{"compound": "Ga₃Pd₂La₃", "space_group": "P-62m, No. 189", "method": "r2SCAN meta-GGA", "4s-projected electron count per Ga site in the occupied bands": 1.2, "centroid of the occupied Ga 4s PDOS (EF = 0) [eV]": -5.83, "4p-projected electron count per Ga site in the occupied bands": 2.0, "centroid of the occupied Ga 4p PDOS (EF = 0) [eV]": -1.85}